DFT results

Crystal  Case  Functional  Remark  Result
a 6-atom Co cluster on Si(111), with one CH3 on each top Si atom  lowest form found, unreacted with the surface  r2SCAN+rVV10  this method missed its lab check; a larger cell may hold a lower, longer shape; rests on an intact structure that is metastable against reacting with the surface  binding energy per atom against free atoms (positive if bound) 2.53 eV; energy to split into adsorbed clusters of 4 and 2 atoms -3.85 eV; energy to split into adsorbed clusters of 3 and 3 atoms -4.32 eV
6-atom Nb cluster on a single sheet of h-BN  lowest-energy geometry found, no chemical reaction with the support  rev-vdW-DF2  the same calculation in r2SCAN+rVV10 missed its lab check; the program warned about an electronic state  binding energy per atom against free atoms (positive if bound) 4.72 eV
Mn_4 cluster adsorbed on the α-cristobalite SiO2(101) surface at a coverage of 4.9 single silanols/nm²  lowest-energy geometry found, no chemical reaction with the support  HSE06+D3(BJ)//r2SCAN+rVV10  the same calculation in r2SCAN+rVV10 missed its lab check; rests on an intact structure that is metastable against reacting with the surface; its magnetic state differs between methods  binding energy per atom against free atoms (positive if bound) 0.98 eV; energy to split into adsorbed clusters of 2 and 2 atoms 2.30 eV